{"formula": "ordered CoAs0.5P0.5", "sg": "P21/m, #11", "case": "(001) surface", "xc": "r²SCAN", "work function Φ [eV]": 5.02}
{"formula": "CsVSe2", "sg": "I-42d, #122", "case": "(110) surface", "xc": "r²SCAN+rVV10", "work function Φ [eV]": 2.64}
{"formula": "CaMn2Ge2H", "sg": "P4/mmm, #123", "case": "(111) surface", "xc": "r²SCAN", "work function Φ [eV]": 4.17}
{"formula": "Cr2Ru3Al", "sg": "P-3m1", "case": "(10-12) surface", "xc": "GGA-PBEsol", "work function Φ [eV]": 4.94}
{"formula": "Na2Ti3N4", "sg": "P-3m1", "case": "(01-14) surface", "xc": "r²SCAN", "work function Φ [eV]": 2.62}
{"formula": "ZrNbFe2Co2AlSn", "sg": "P-4m2, #115", "case": "(113) surface", "xc": "r²SCAN+rVV10", "work function Φ [eV]": 4.24}
{"formula": "Co3Si", "sg": "P63/mmc, #194", "case": "(20-21) surface", "xc": "r²SCAN", "work function Φ [eV]": 4.58}
{"formula": "ReB2-type manganese diboride", "sg": "P63/mmc, #194", "case": "(10-10) surface", "xc": "r²SCAN", "work function Φ [eV]": 4.13, "experiment": "MnB2 (P6/mmm): work function = 4.14 eV (probably effective work function, thermionic emission)"}
{"formula": "FeRu2B", "sg": "P63/mmc, #194", "case": "(10-10) surface", "xc": "r²SCAN", "work function Φ [eV]": 4.64}
{"formula": "RuOs2O6", "sg": "Pbcn", "case": "(001) surface", "xc": "r²SCAN", "work function Φ [eV]": 4.95}
{"formula": "LiTa3N4", "sg": "Pnnm, #58", "case": "(211) surface", "xc": "r²SCAN", "work function Φ [eV]": 4.10}
{"formula": "Cd2SnAs2", "sg": "P-3m1, #164", "case": "(01-11) surface", "xc": "r²SCAN+rVV10", "work function Φ [eV]": 4.01}
{"formula": "FeAl", "sg": "P4/mmm", "case": "(101) surface", "xc": "r²SCAN", "work function Φ [eV]": 4.67}
{"formula": "LuRu", "sg": "Pm-3m, #221", "case": "(211) surface", "xc": "r²SCAN", "work function Φ [eV]": 3.58}
{"formula": "AgAsSe", "sg": "Pnma", "case": "(011) surface", "xc": "r²SCAN+rVV10", "work function Φ [eV]": 5.30}
{"formula": "ScTaCo6", "sg": "Fm-3m, #225", "case": "(211) surface", "xc": "r²SCAN", "work function Φ [eV]": 3.98}